DFT results

Task: estimate the r2SCAN meta-GGA result for LaRu12 intermetallic (I4/mmm).
Answer: density of states N(E) averaged over approximately EF ± 0.4 eV 1.297 states/eV per atom

Q: What does DFT (PBEsol) give for the tin silicide Sn9Si7 (P3m1) (at 4 GPa)?
A: The density of states N(E) averaged over approximately EF ± 0.4 eV is 0.176 states/eV per atom.